Simulation summary

- bare RuAl(110) surface, C atom (in C8H12Pt; bonded to 3 H and Pt) of reacted Pt(MeCp)Me3 (split into C8H12Pt (on Al and Ru), CH3 (on Al and Ru) and H (on Ru)), coverage = 1.00/nm2: r2SCAN ΔSCF on r2SCAN+rVV10 geometries (remark: its lab check passed, but had no case like this; other products may be lower) BE(C 1s) relative to the Fermi edge with single-line experimental calibration 283.30 eV
- gaseous 1,5-cyclooctadiene (cod), C atom (bonded to H and 2 C; one of 4 alike), in the isolated-molecule limit: RPBE ΔSCF on r2SCAN+rVV10 geometries C 1s core ionization energy (vacuum-level reference, calibrated using one measured peak) 289.87 eV, ΔBE(C 1s) vs. gas-phase CH4 (reference C bonded to 4 H) -0.97 eV
- clean C54 TiSi2(001) surface, C atom (bonded to 3 H and C) of intact adsorbed Pt(MeCp)Me3, coverage = 0.64/nm2: r2SCAN ΔSCF on r2SCAN+rVV10 geometries (remark: its lab check passed, but had no case like this; the thin slab distorts; the surface is metastable, as it has a lower form; partly dissociated, with a bond stretched by over 18%; at best metastable, as a reacted form is lower) BE(C 1s) relative to the Fermi edge with single-line experimental calibration 285.18 eV
- OH-terminated amorphous HfO2 (6.7 OH nm⁻²), C atom (bonded to 3 H and Al; 0.3 Å below the adsorbate-free surface's top heavy atom) of intact adsorbed AlMe2(OiPr), coverage = 0.84/nm2: PBEsol ΔSCF on r2SCAN+rVV10 geometries (remark: its lab check passed, but had no case like this; one small patch, and a learned potential made the glass) C 1s core ionization energy (relative to the vacuum level of the surface with no adsorbate, calibrated using one experimental peak) 287.33 eV
- α-cristobalite SiO2(101) with 4.9 Q³ silanols/nm², C atom (bonded to 2 H, C and Al; one of 3 alike) of intact adsorbed AlEt3, coverage = 0.61/nm2: r2SCAN ΔSCF on r2SCAN+rVV10 geometries (remark: its lab check passed, but had no case like this) C 1s core ionization energy (relative to the vacuum level of the surface with no adsorbate, calibrated using one experimental peak) 288.46 eV
- clean Ru(0001), C atom (in C10H24N3W; bonded to 3 H and C; one of 6 alike) of reacted W(NtBu)2(NMe2)2 (split into C10H24N3W (on Ru) and C2H6N (on Ru)), coverage = 0.63/nm2: PBEsol ΔSCF on r2SCAN+rVV10 geometries (remark: its lab check passed, but had no case like this; other products may be lower; a charge-transfer final state, so the main line may lie higher) BE(C 1s) relative to the Fermi edge with single-line experimental calibration 285.01 eV
- bare W(110), C atom (in C5O5W; bonded to O and W; one of 3 alike) of the adsorbed product of the step W(CO)6 → W(CO)5* + CO*, coverage 0.88 per nm²: RPBE ΔSCF on r2SCAN+rVV10 geometries (remark: its lab check passed, but had no case like this; the product may have lower forms) BE(C 1s) relative to the Fermi edge with single-line experimental calibration 285.77 eV
- 4H-SiC(0001), with one OH on each top Si atom, surface C atom (bonded to 4 Si; 2.3 Å below the surface's top heavy atom; one of 12 alike): HSE06 ΔSCF on r2SCAN+rVV10 geometries (remark: an idealized termination) C 1s core ionization energy (vacuum-level reference, calibrated using one measured peak) 287.79 eV, C 1s CLS relative to the substrate component -0.06 eV
- bare NiAl(110) surface, C atom (bonded to 2 H, C and Al; one of 2 alike) of intact adsorbed AlEt3, coverage = 1.08/nm2: PBEsol ΔSCF on r2SCAN+rVV10 geometries (remark: its lab check passed, but had no case like this) BE(C 1s) relative to the Fermi edge with single-line experimental calibration 283.05 eV
- clean α-Al2O3(0001), C atom (in C5H7O2; bonded to H and 2 C) of reacted acetylacetone (enol) (split into C5H7O2 (on Al) and H (on O)), coverage = 0.73/nm2: HSE06 ΔSCF on r2SCAN+rVV10 geometries (remark: other products may be lower) C 1s core ionization energy (relative to the vacuum level of the surface with no adsorbate, calibrated using one experimental peak) 289.84 eV
- Mo(110)-(2×1)-O (θ = 1/2, 3-fold hollow sites), C atom (in CH3AlCl; bonded to 3 H and Al) of reacted AlMe2Cl (split into CH3AlCl (on Mo and O) and CH3 (on Mo)), coverage = 0.89/nm2: PBEsol ΔSCF on r2SCAN+rVV10 geometries (remark: its lab check passed, but had no case like this; other products may be lower; the hole is probably overscreened in this small cell) BE(C 1s) relative to the Fermi edge with single-line experimental calibration 284.11 eV
- clean Ir(111), C atom (bonded to H and 2 C, and to 2 Ir of the surface; C-C 1.47 to 1.51 Å, C-surface Ir 2.21 to 2.54 Å) of intact adsorbed CoCp2, coverage = 0.98/nm2: RPBE ΔSCF on r2SCAN+rVV10 geometries (remark: its lab check passed, but had no case like this; partly dissociated, with a bond stretched by over 18%) BE(C 1s) relative to the Fermi edge with single-line experimental calibration 284.29 eV
- bare MgO(100), C atom (bonded to 3 H and Si; one of 3 alike) of intact adsorbed SiMe3(NMe2), coverage 0.71 per nm²: r2SCAN ΔSCF on r2SCAN+rVV10 geometries (remark: its lab check passed, but had no case like this) C 1s core ionization energy (relative to the vacuum level of the surface with no adsorbate, calibrated using one experimental peak) 289.23 eV
- β-Si3N4(0001) with 6.0 NH2 and 6.0 NH per nm², C atom (in C2H7GaN; bonded to 2 H, C and Ga) of the adsorbed product of the step N-GaEt2* + NH3 → N-GaEt(NH2)* + C2H6 (earlier: GaEt3 binds at N-H and loses Et as C2H6), coverage 0.67 per nm²: HSE06 ΔSCF on r2SCAN+rVV10 geometries (remark: its lab check passed, but had no case like this; the product may have lower forms) C 1s core ionization energy (relative to the vacuum level of the surface with no adsorbate, calibrated using one experimental peak) 287.97 eV
- Ti3AlC(001)/m-HfO2(001)/Ti3AlC(001) stack, C atom (bonded to 6 Ti at 2.02 to 2.21 Å; 3.0 Å from the defect's centre; 1.9 Å into the electrode from the electrode's outer plane) at interstitial O (4.1 Å into the electrode from the electrode's outer plane) in a stack: r2SCAN ΔSCF (remark: atoms' shifts narrowly missed their lab check; one small model of the interface; the stack's own moments are left out) C 1s XPS peak position in binding energy (EF = 0, calibrated to one measured peak) 282.10 eV, ΔBE of C 1s (reference: mean line inside the electrode, defect absent) 0.12 eV
- gaseous N,N'-diisopropyl-N'',N''-dimethylguanidine (Hguan), C atom (bonded to 3 H and C; C-C 1.52 Å; one of 2 alike), isolated molecule: r2SCAN ΔSCF on r2SCAN+rVV10 geometries C 1s core ionization energy (vacuum-level reference, calibrated using one measured peak) 289.89 eV, ΔBE(C 1s) vs. gas-phase CH4 (reference C bonded to 4 H) -0.95 eV, C 1s CLS in the initial-state approximation, relative to C bonded to 4 H in an isolated CH4 molecule -0.15 eV, C 1s final-state shift (screening part only) vs. C bonded to 4 H in CH4(g) -0.80 eV